{"compound": "orthorhombic hafnia (HfO₂)", "space_group": "Pca2₁, orthorhombic", "system": "(Al_Hf + v_O) complex, charge 0, spin 1/2, on the O site with 4 Hf at a mean 2.18 Å, about C1 symmetry, nucleus: Hf with 7 O at 2.06 to 2.25 Å, 3.75 Å from the atom with the most spin", "method": "r²SCAN on HSE06 geometries", "remark": "the electron may be partly the host's own", "atomic spin population (Voronoi partitioning) [electrons]": 0.005}